Computed values

crystal	symmetry	system	functional	remark	result	measured
Hf3Co2Pt2Si5	Pmm2	-	DFT (r2SCAN)	-	lattice parameter a 4.062 Å; lattice parameter b 8.151 Å; cell length c 5.965 Å; calculated density 9.955 g cm⁻³; ⟨d_NN⟩ 2.421 Å	-
Co2NiPt2	R3m	-	hybrid DFT (HSE06)	-	formation enthalpy -0.31 eV atom⁻¹	-
CuNi5Mn2	I4/mmm	-	rev-vdW-DF2+SOC	-	density of states within about 0.2 eV of the Fermi energy 1.004 states/eV per atom; largest on-site spin moment 3.226 Bohr magnetons; largest orbital moment magnitude on any atom 0.022 Bohr magnetons	-
CoNi4Cu3	P2/m	-	DFT (LDA)	-	density of states within about 0.2 eV of the Fermi energy 1.179 states/eV per atom; spin polarisation of the electronic states near the Fermi level -55.15 %; largest on-site spin moment 1.607 Bohr magnetons	-
In5N3As2	I4/mmm	-	rSCAN	doubtful: it includes the strain energy of another functional's geometry	formation enthalpy 0.35 eV atom⁻¹	-
Co2PtNi	P4/mmm	-	PBEsol+SOC	-	density of states within about 0.2 eV of the Fermi energy 1.054 states/eV per atom; largest on-site spin moment 1.737 Bohr magnetons; largest orbital moment magnitude on any atom 0.094 Bohr magnetons	-
Zr2Ir2Cu	C2/c	on the lattice of Zr2Co2Cu	HISS	-	density of states within about 0.2 eV of the Fermi energy 0.515 states/eV per atom	-
H4MnAs3NS6	R3	-	r2SCAN+rVV10	-	direction-averaged hole mass m_h (harmonic mean) 1.773 m₀; largest on-site spin moment 4.419 Bohr magnetons	-
halite (common salt)	-	(110)-plane biaxial strain: +1.5%	DFT (PBEsol)	-	calculated density 2.156 g cm⁻³; ⟨d_NN⟩ 2.812 Å; shortest Na–X distance (X in the first shell) 2.812 Å; longest center-to-vertex distance in the Na coordination polyhedron 2.847 Å; strain along the (110) plane normal -1.040 %	unstrained NaCl (rock salt, Fm-3m): density = 2.18 g/cm³ (298 K)
Sn2HgSeTe2	Imm2	-	PET-MAD-S 1.6 (machine-learned potential)	-	formation enthalpy -0.24 eV atom⁻¹	-
C22H14N2O2S	C2/c	(100)-plane biaxial strain: +0.8%	rVV10	doubtful	direction-averaged hole mass m_h (harmonic mean) 6.521 m₀	-
PdNi2	P-3m1	-	LDA (VWN)	-	density of states within about 0.2 eV of the Fermi energy 1.731 states/eV per atom; average electron speed at the Fermi level 2.509 10⁵ m/s; spin polarisation of the electronic states near the Fermi level -75.99 %; largest on-site spin moment 0.725 Bohr magnetons	-
chalcopyrite copper indium ditelluride	-	under uniaxial strain of -1.5% in the [001] direction	hybrid DFT (HSE06)	-	lattice parameter a 6.280 Å; cell length c 12.35 Å; calculated density 5.915 g cm⁻³; ⟨d_NN⟩ 2.657 Å; shortest In–X distance (X in the first shell) 2.809 Å; longest center-to-vertex distance in the In coordination polyhedron 2.809 Å	unstrained CuInTe2 (chalcopyrite, I-42d): a = 6.179, c = 12.365 Å (298 K), density = 6.1 g/cm³
ThSeF2	Pmmn	-	DD-r2SCANH	-	computed E_gap 3.83 eV	-
Ra2Sr2SiGe	P-4m2	-	DFT (r2SCAN)	-	compression modulus 24 GPa	-
C10H8Br2F2N2Pd	P-1	-	HSEsol	doubtful	electron effective mass 1.85 m₀	-
Sr2RuS4	I4/mmm	-	MACE-MPA-0 (machine-learned potential)	-	arithmetic mean of the Voigt and Reuss shear moduli 15.22 GPa; polycrystalline Young's modulus (Hill) 42.35 GPa; C11 99.84 GPa; C12 66.65 GPa; C13 38.46 GPa; C33 99.51 GPa	-
BaZnGe2O6	R-3	-	WC	-	formation enthalpy -2.00 eV atom⁻¹	-
ZrP2O6H2	P-3m1	-	MS0	-	computed direct gap E_g,dir 4.886 eV	-
MoMnCrO6	P312	-	DFT (PBEsol)	not the ground state; doubtful	V/N 9.6 Å³ per atom	-
SrMg2Hg2	I4/mmm	-	DFT (PBEsol)	-	density of states within about 0.2 eV of the Fermi energy 0.538 states/eV per atom; C11 35.79 GPa; C12 46.14 GPa; C13 38.74 GPa; C33 64.98 GPa; C44 20.76 GPa	-
PbMoSe4	P-1	-	DFT (r2SCAN)	without LO-TO splitting	maximum zone-center phonon frequency (no LO-TO splitting) 327 cm⁻¹	-
Ti2MnIr2CoAl2	P-4m2	-	DFT (r2SCAN)	doubtful: the run may have ended in a false, metastable or unconverged electronic or spin state; without LO-TO splitting	maximum zone-center phonon frequency (no LO-TO splitting) 364 cm⁻¹	-
Hg2Zn2SeTe3	P3m1	-	DFT (r2SCAN)	-	formation enthalpy -0.38 eV atom⁻¹	-
Ba2GaVO6	Fm-3m	-	SCAN	-	formation enthalpy -2.79 eV atom⁻¹	-
CoAu6Al	P4/mmm	-	EAM (force field)	not the ground state	C44 46.21 GPa; highest zone-center phonon frequency of the computed cell 220.2 cm⁻¹; Poisson's ratio ν_H in the Hill approximation 0.400; v_L (polycrystal) 3.492 km s⁻¹; transverse acoustic velocity v_T in polycrystalline form 1.425 km s⁻¹; Debye temperature from elastic constants 189.7 K	-
Cr4NiGaC2	P-6m2	-	DFT (LDA)	doubtful: it includes the strain energy of another functional's geometry	formation enthalpy -0.07 eV atom⁻¹	-
TiMnCrO6	P312	-	DFT (r2SCAN)	not the ground state	spin polarisation of the electronic states near the Fermi level 100 %; largest on-site spin moment 2.783 Bohr magnetons	-
ScPt7	Fm-3m	-	DFT (PBEsol)	-	V/N 15.2 Å³ per atom	-
VMo8	I4/mmm	-	PET-OMat-S (machine-learned potential)	-	arithmetic mean of the Voigt and Reuss shear moduli 105.7 GPa; polycrystalline Young's modulus (Hill) 276.9 GPa; C11 428.4 GPa; C12 149.8 GPa; C13 149.1 GPa; C33 429.8 GPa	-
Re5Ni	P4/mmm	-	DFT (LDA)	-	density of states within about 0.2 eV of the Fermi energy 1.009 states/eV per atom	-
Sr2Zn4GeSi3	P-4m2	-	DFT (r2SCAN)	-	formation enthalpy -0.34 eV atom⁻¹	-